Simulation summary

r²SCAN gives Sr4N2S (Cmcm) a highest phonon frequency of 458 cm-1, a highest longitudinal phonon frequency at gamma of 458 cm-1, a mean phonon frequency of 184 cm-1, a Debye temperature of the mean phonon frequency of 353 K, a widest phonon gap of 0 cm-1 and a zero point energy of 34.2 meV/atom.
r²SCAN gives Ho2SiO4S (Pbcm) a highest phonon frequency of 1030 cm-1, a highest longitudinal phonon frequency at gamma of 1022 cm-1, a mean phonon frequency of 382 cm-1, a Debye temperature of the mean phonon frequency of 733 K, a widest phonon gap of 255 cm-1 and a zero point energy of 71.1 meV/atom.
r2SCAN+U predicts that CaFeF5 (P21/c) has a highest phonon frequency of 656 cm-1, a highest longitudinal phonon frequency at gamma of 656 cm-1, a mean phonon frequency of 270 cm-1, a Debye temperature of the mean phonon frequency of 519 K, a widest phonon gap of 0 cm-1 and a zero point energy of 50.3 meV/atom.
r²SCAN predicts that VCoAs (Pnma) (remark: may be too low, without LO-TO splitting) has a highest phonon frequency of 324 cm-1.